Calculated properties

HSE06 + transition-state theory with r2SCAN prefactors predicts that interstitial H in amorphous In-Ga-Zn oxide (In:Ga:Zn = 2:3:1) (174-atom sample no. 8) (remark: a learned potential made the glass; the activation energy is too high, to judge by measurements) has a trap-limited defect diffusivity at 100 °C as log10(D in cm²/s), E_F at the CBM, trapping in charge state -1 of -18.5.